Within GGA-PBEsol, a neutral Cd-on-Cl antisite in TlCdCrCl6 in P312 (27-atom cell, from the pure elements) is found to have a defect formation enthalpy ΔHf of 2.89 eV.
Sn₂GeSe₄ in #12 was studied in GGA-PBEsol, where its mean separation ⟨d⟩ between selenium and its 4 closest neighbors equals 2.798 Å.
Within SevenNet-l3i5 (machine-learned potential), intermetallic FeSnPb in #46 is found to have a G_Hill of 17.82 GPa, a Hill Young's modulus EH of 50.00 GPa, a frequency of the highest optical mode at Γ in the computed cell of 150.8 cm⁻¹, an enthalpy of mixing ΔH_mix from the I4/mcm end members FeSn₂ and FePb₂ of 33.10 meV per atom, a polycrystalline Poisson's ratio ν (Hill average) of 0.403 and an aggregate compressional wave velocity VP of 3.297 km/s.
Within GGA-PBEsol, P substituting for N in FePdNi2N in P4/mmm (1 in 6) is found to have a unit cell dimension a of 3.799 Å, a c-axis length of 3.820 Å, a ⟨dNN⟩ (dopant site, 6-fold coordination) of 2.143 Å and a per-atom volume change ΔV/V0 of 3.222 %.
intermetallic NiPt₇Al₄ in #6 was studied in vdW-DF2, where its DOS near EF (about ±0.4 eV) equals 0.414 states/eV per atom.
A Sc-for-Mg substitution (Sc_Mg) (4-fold site) in magnesium niobium oxide Mg₃Nb₆O₁₁ in #164 (1 in 6) was studied in GGA-PBEsol, where its ΔE_sub equals -1.05 eV.
the intermetallic Hf₂Zr₇ (10-10) surface in #189 (22.4 Å film) was studied in WC, where its calculated bandgap equals 0.00 eV.
intermetallic Mg₂ScCu in #99 was studied in MACE-MPA-0 (machine-learned potential), where its G_Hill equals 30.03 GPa, its Hill Young's modulus EH equals 74.59 GPa, its C11 equals 87.44 GPa, its C12 equals 28.22 GPa, its C13 equals 36.66 GPa and its C33 equals 59.88 GPa.
Within WC, Sr substituting for La in La2CuO4 in Cmce (1 in 8) (remark: doubtful: it includes the strain energy of another functional's geometry) is found to have a ΔE_sub of 1.81 eV.
Within HSE12s+SOC, a (100) slab of thallium indium bromide Tl₄InBr₅ in #87 (5.2 Å film) is found to have an IP of 5.79 eV.
the yttrium cadmium selenide YCd₇Se₈ in #123 (far pair) was studied in r²SCAN+SOC, where its DOS near EF (about ±0.4 eV) equals 0.129 states/eV per atom.
A vanadium-for-Ta substitution in tantalum dioxide in #88 (1 in 8) was studied in GGA-PBEsol (remark: doubtful: the moment doesn't fit the electron count, so bands are partly filled on this k-mesh), where its DOS near EF (about ±0.4 eV) equals 0.342 states/eV per atom, its spin polarization ratio near the Fermi energy equals 20.30 %, its total spin moment ms of the cell equals 2.872 μ_B and its largest on-site spin moment equals 1.869 μ_B.
Within GGA-PBEsol, a neutral Mg vacancy in MgMoO4 in Cmcm (36-atom cell) is found to have a total spin moment ms of the cell of 1.999 μ_B and a largest on-site spin moment of 0.292 μ_B.
intermetallic HfZrMoZn in #99 was studied in MACE-MPA-0 (machine-learned potential) (remark: without LO-TO splitting), where its maximum zone-center phonon frequency (no LO-TO splitting) equals 172 cm⁻¹.
Within HSE06 hybrid DFT, a Fe-for-Cu substitution (Fe_Cu) (site 3 of 3) in intermetallic Y₄CoCu₃ in #25 (1 in 12) (remark: doubtful: it includes the strain energy of another functional's geometry) is found to have a ΔE_sub of 2.54 eV.
the hafnium zirconium niobium nitride HfZr₂NbN₄ in #123 was studied in r²SCAN+SOC, where its DOS near EF (about ±0.4 eV) equals 0.321 states/eV per atom.
The (001) surface of MoCo8 in I4/mmm (3.5 Å film) was studied in r2SCAN meta-GGA (remark: doubtful: the cell isn't fully relaxed), where its DOS near EF (about ±0.2 eV) equals 0.890 states/eV per atom, its spin polarization ratio near the Fermi energy equals -8.01 % and its largest on-site spin moment equals 1.973 μ_B.
Within r²SCAN+rVV10+SOC, a Cd-for-Ga substitution (Cd_Ga) (site 2 of 5) in intermetallic Y₂PdGa₇ in #115 (1 in 28) (remark: doubtful: it includes the strain energy of another functional's geometry) is found to have a ΔE_sub of 0.05 eV.
Within HSE06 hybrid DFT, a neutral vacant O site (Va_O) (site 6 of 8) in Mg₃Al₂GeO₈ in #8 (28-atom cell, from the pure elements) (remark: doubtful: it includes the strain energy of another functional's geometry) is found to have a defect formation enthalpy ΔHf of 6.78 eV.
A Ti-for-vanadium substitution (Ti_V) in intermetallic VPt₃ in #221 (1 in 8) was studied in HSE06 hybrid DFT (remark: doubtful: it includes the strain energy of another functional's geometry), where its ΔE_sub equals -1.33 eV.
A neutral vacant O site (Va_O) (site 3 of 3) in BaGeAs₂O₈ in #12 (36-atom cell, from the pure elements) was studied in r2SCAN meta-GGA (remark: doubtful: two programs disagree under PBEsol), where its defect formation enthalpy ΔHf equals 3.07 eV.
Within r2SCAN meta-GGA, Pb substituting for Cu in Cu2Al3 in P-3m1 (1 in 12) is found to have a ΔE_sub of 3.68 eV.
A Ta-for-W substitution (Ta_W) in titanium tungsten niobium selenide TiW₂NbSe₈ in #187 (1 in 8) was studied in r2SCAN meta-GGA (remark: doubtful: the cells may differ in a second way, such as a distortion that only some of them made, so their differences needn't come from the stated change), where its DOS near EF (about ±0.4 eV) equals 0.386 states/eV per atom.
intermetallic Mg₃YZn₃ in #176 was studied in GGA-PBEsol, where its volume per atom equals 19.6 Å³/atom.